Co substituting for Ru at the Σ9 (221)[1-10] symmetric tilt grain boundary in CsCl-type RuAl, substituting for Ru 2.9 Å from the boundary plane, one solute atom per 0.80 nm² / r2SCAN (remark: not checked against measurements) / segregation energy from substitutional solution in the RuAl bulk (negative when the solute is bound): -0.18 eV
Ta_Ru substitutional defect at the coincidence interface between RuAl(110) and O-terminated SiO₂(0001) (α-quartz), one solute per 1.26 nm² of interface, lattice-matched at 10:6 surface cells with a 0° twist, mismatch strain of 1.1% and -1% taken up by SiO₂ / r2SCAN (remark: not checked against measurements; an idealized interface, with no sites tried inside the SiO2; the partner has distorted; may not be fully relaxed; the host has moments that may be an artifact; the interface was relaxed in a higher electronic state) / minimum segregation energy over all sites, relative to a substitutional site in bulk RuAl (negative if bound): -2.50 eV